When ZrTi2V6Mn3 [Immm] is calculated with PBEsol, the mean atomic volume is 13.3 A^3/atom. We ran HSE06 on CrRu2Zn [P4/mmm] and found that its density of states within about 0.4 eV of the Fermi energy is 0.394 states/eV per atom, its isotropic shear modulus μ (Hill approximation) is 108.6 GPa, its Hill-averaged Young's modulus is 282.9 GPa, its elastic stiffness constant C11 is 363.3 GPa, its elastic stiffness constant C12 is 216.7 GPa and its elastic stiffness constant C13 is 176.3 GPa. We ran r2SCAN on gallium-site lead (site 1 of 4) in triclinic InGa4BP6 [P1] (1-in-8 replacement) and found that its length of lattice vector a is 3.935 Å, its cell parameter along the b axis is 6.590 Å, its cell parameter along the c axis is 10.20 Å, its average nearest-neighbor distance at the 4-coordinate dopant site is 2.671 Å and its ΔV_atom/V_atom is 4.578 %. When the (001) surface of TaPt [Pmma] (19.9 Å film) is calculated with r2SCAN, the electron work function is 4.05 eV.